DFT results

Compound; Symmetry; System; Functional; Remark; Result
Li2SnS3; Cmc21, orthorhombic; -; DFT-PBEsol; -; formation energy -0.91 eV/atom
CsIBr2; R-3m, rhombohedral; -; r2SCAN+SOC; -; direction-averaged hole mass mh (harmonic mean) 1.815 mₑ
TaAu5(100) surface; C2/m, monoclinic; film 11.9 angstroms in thickness; HISS; -; D(E) averaged from about 0.2 eV below to about 0.2 eV above EF 0.295 states/eV per atom
CsI2Br; Pnma; (001) surface, 9.7 Å film; HSEsol; doubtful: it includes the strain energy of another functional's geometry; specific surface energy 0.09 J/m^2
WMoAl2N4; P3m1, trigonal; -; DFT-r2SCAN; -; formation energy -0.85 eV/atom
Zr8C4O3; C2/m; neutral C vacancy (site 1 of 3), 30-atom cell; DFT-PBEsol; -; D(E) averaged from about 0.4 eV below to about 0.4 eV above EF 0.449 states/eV per atom
Hf2TiMoN2; Amm2, orthorhombic; -; optB88-vdW; -; D(E) averaged from about 0.2 eV below to about 0.2 eV above EF 0.540 states/eV per atom
La2Fe2CSi2; C2/m; -; DFT-r2SCAN; -; theoretical electronic band gap 0.00 eV
Y2NiF8(110) surface; C2/m, monoclinic; film 5.5 angstroms in thickness; SOGGA; -; magnetic moment per atom 0.18 μB per atom
MnRh5Se8; I-4m2, tetragonal; point defect P_Se (next to 4 Rh), substituted fraction x = 1/16; DFT-PBEsol; -; "D(E) averaged from about 0.4 eV below to about 0.4 eV above EF 0.492 states/eV per atom; spin polarization around the Fermi energy 3.70 %; total magnetic moment per cell 6.991 Bohr magnetons; largest local magnetic moment (spin contribution) 3.588 Bohr magnetons"
MoWMnAl; F-43m, cubic; -; DFT (LDA); -; magnetic moment per atom 0.00 μB per atom
Ir2CoNi; I-4m2, tetragonal; -; DFT-r2SCAN; -; volume 12.3 Å^3/atom
Rb2TeSe2; Cc; neutral Rb vacancy (7-fold site), 30-atom cell; DFT-r2SCAN; doubtful: the moment doesn't fit the electron count, so bands are partly filled on this k-mesh; "total magnetic moment per cell 0.825 Bohr magnetons; largest local magnetic moment (spin contribution) 0.092 Bohr magnetons"
RuPd5GeSi2; Amm2, orthorhombic; -; DFT-PBEsol; -; "D(E) averaged from about 0.2 eV below to about 0.2 eV above EF 0.461 states/eV per atom; G_VRH 46.68 GPa; polycrystalline Young's modulus (Hill) 129.7 GPa; Poisson's ratio νH in the Hill approximation 0.389; polycrystalline longitudinal sound velocity 5.101 km s⁻¹; transverse sound velocity vt of the polycrystalline aggregate 2.172 km s⁻¹"
GeSiO4; Cm, monoclinic; point defect B_Ge, dopant: B, 16.7%; DFT-r2SCAN; -; "cell parameter a 9.710 Å; length of lattice vector b 10.08 Å; c-axis lattice parameter 5.041 Å; doped-site bond distance d_avg, averaged over the 4 nearest neighbours 1.462 Å; lattice volume change on a per-atom basis -4.420 %"
Cu3NbS3Se; R3m; P substituting for Se, 1 in 4; DFT-r2SCAN; -; "cell parameter a 7.859 Å; c-axis lattice parameter 9.443 Å; doped-site bond distance d_avg, averaged over the 4 nearest neighbours 2.332 Å; lattice volume change on a per-atom basis -0.288 %"